DFT results

Calculations on Ca3HfZr2N6 (C2/m) with PET-MAD-S 1.6 (machine-learned potential) yield a formation energy of -1.8 eV atom⁻¹.
With r2SCAN+D3(BJ)-ATM, we obtain for strontium metavanadate (SrV2O6) (C2/m) a formation energy of -2.8 eV atom⁻¹.
With vdW-DF2, we obtain for InCu5F8 (I-4) (remark: doubtful: it relaxed to a cell whose proportions differ from the given one's by over 8%) a formation energy of -1.7 eV atom⁻¹.
With r2SCAN, we obtain for In2CdSr3 (P4/mmm) a formation energy of -0.5 eV atom⁻¹.
Calculations on Ba2SnOS3 (Immm) with r2SCAN+D3(BJ) yield a formation energy of -1.9 eV atom⁻¹.
With PBEsol, we obtain for Al2RhNi (I-4m2) a formation energy of -0.7 eV atom⁻¹.
Calculations on GaAgZnCa (F-43m) with MS2 yield a formation energy of -0.2 eV atom⁻¹.
With HSE06, we obtain for PbK2GeBr6 (R3) a formation energy of -1.3 eV atom⁻¹.